## m-zirconia, substitutional Pd impurity at the Zr site (Pd_Zr), charge -3, spin 1/2, about C1 symmetry, nucleus: Zr with 7 O at 2.06 to 2.32 Å, 2.93 Å from the atom with the most spin
DD-PBE0 on HSE06 geometries results
remark: not checked against measurements
⁹¹Zr nuclear quadrupole coupling constant (NQCC): 18.9 MHz

## HZO (space group Pc), W–Y complex (W_Hf–Y_Hf), polar orthorhombic phase, Hf and Zr in alternate (001) planes, charge 0, spin 1/2, about C1 symmetry, nucleus: Zr with 7 O at 2.03 to 2.27 Å, 3.49 Å from the atom with the most spin
HSE06 results
remark: not checked against measurements
⁹¹Zr nuclear quadrupole coupling constant (NQCC): 23.2 MHz
EFG asymmetry (Vxx − Vyy)/Vzz: 0.68